Calculations on Pt(MeCp)Me3 adsorbed on Si(100)-(2×1), with one Cl on each dimer atom (non-dissociative adsorption, θ = 0.85 nm⁻²) with rev-vdW-DF2//r2SCAN+rVV10 (remark: not checked against measurements) yield an adsorption energy (negative if bound) of -0.46 eV. With rev-vdW-DF2, we obtain for adsorbed Al cluster of size n = 2 on an isolated MoS$_{2}$ monolayer with a 1/16 fraction of S vacancies in its top S plane (minimum-energy configuration found, non-reacted with the surface) (remark: the same calculation in r2SCAN+rVV10 missed its lab check; the flat form isn't level) an energy per atom relative to the bulk metal of 0.49 eV and a binding energy per atom against free atoms (positive if bound) of 2.86 eV. Calculations on a Ga atom (bonded to 5 O; 2.96 Å from the defect) at interstitial H (charge -1; as H on metal; nearest metals In at 1.8 Å, In at 2.0 Å, In at 3.0 Å, Ga at 3.0 Å and Zn at 3.2 Å) in amorphous In-Ga-Zn-O (In:Ga:Zn = 2:1:2) with DFT-r2SCAN (remark: such values missed their lab check; a learned potential made the glass; usually not the lowest form at this charge) yield a quadrupole coupling C_Q of ⁷¹Ga of 25.6 MHz and a field-gradient asymmetry η of 0.86. Calculations on CO on Ge(100)(2×1) with a single OH and a single H on each dimer, the OH groups aligned on one side of the row (coverage 0.78 per nm², reacted: CHO2 (with OH from the surface, on Ge)) with HSE06-D3//r2SCAN+rVV10 (remark: not checked against measurements; other products may be lower) yield a reactive adsorption energy from the gas (negative if exothermic) of -1.15 eV. Calculations on the reaction SiMe3(NMe2) → SiMe3* + NMe2* (SiMe3(NMe2) = (dimethylamino)trimethylsilane) on Ru(0001) slab carrying a complete H adlayer in the fcc hollows (surface cell area 1.01 nm²) with r2SCAN+rVV10 (remark: not checked against measurements) yield a reaction energy (from the separated reactants to the adsorbed products) of 0.70 eV. Calculations on electron ionization of gaseous AsF with loss of a neutral fluorine atom to leave As⁺ + 2e⁻ with B2GP-PLYP-D3(BJ)//ωB97X-D3(BJ) (remark: not checked against measurements; an atom's spin-orbit lowering may be too small) yield a thermochemical threshold energy at 0 K of 13.85 eV. With DFT-r2SCAN, we obtain for oxygen interstitial defect in a-In-Zn-O, In/Zn = 1/5 (charge -2, as an oxide ion, with O bonded to Zn at 1.96 Å, In at 2.07 Å, In at 2.19 Å, In at 2.35 Å) (remark: a learned potential made the glass) a highest harmonic wavenumber of the defect's atoms, with the host held of 573 cm-1 and a Bader charge of that O of -1.28 e. Calculations on H at an interstitial site in amorphous In-Ga-Zn oxide (In:Ga:Zn = 3:1:1 at. ratio) (E$_{F}$ − E$_{CBM}$ = 0, Δμ = 0 with respect to ½H$_{2}$) with DD-PBE0 (remark: a learned potential made the glass; not checked against measurements; some of its traps are shallow in r2SCAN, and may ionise in a larger cell) yield a standard deviation over sites of the formation energy (charge -1) of 0.34 eV. Calculations on the gas-phase dissociative ionization e⁻ + AlH(OMe) → Al(OMe) + H⁺ + 2 e⁻ with PBE0-D3(BJ)//ωB97X-D3(BJ) (remark: not checked against measurements) yield a thermochemical threshold energy at 0 K of 15.11 eV. Calculations on the polar Pca2₁ phase of ZrO$_{2}$ with 3.12 cat.% Ca and compensating vacancies on 1.56% of O sites ((111) film, -2% epitaxial strain, one Zr$_{31}$CaO$_{63}$ SQS supercell) with r2SCAN+rVV10 yield an effective coordination number of Ca of 6.0, a mean bond length of Ca of 2.286 Å, an effective coordination number of Zr of 6.7, a mean bond length of Zr of 2.130 Å, an effective coordination number of O of 3.4 and a mean bond length of O of 2.131 Å. Calculations on the reaction C2H5O* + H2 → C2H6O + H* at a full inhibitor layer of iodoethane (bound by EtI + H* → C2H5* + HI; 4.5 per nm²) on a-Al$_{2}$O$_{3}$ (7.2 OH/nm²) (surface cell area 1.11 nm²) with optB88-vdW//r2SCAN+rVV10 (remark: r2SCAN+rVV10 missed its lab check on layers' densities and losses; one patch of a glass that a learned potential made; the slab has a lower form) yield a reaction energy (from the separated reactants to the adsorbed products) of 1.51 eV, a reaction energy (from the separated reactants to the separated products) of 2.16 eV and a desorption energy of the gaseous product of 0.65 eV. With r2SCAN+rVV10, we obtain for wurtzite AlN with Ca on 16.7% of the cation sites and Si on 16.7% of the cation sites ((0001) film at +3% biaxial strain, one quasi-random Al32Ca8Si8N48 cell, single domain) (remark: not checked against measurements) an elastic constant C11 of 265 GPa, an elastic constant C12 of 95 GPa, an elastic constant C13 of 97 GPa, an elastic constant C33 of 249 GPa and an elastic constant C44 of 103 GPa.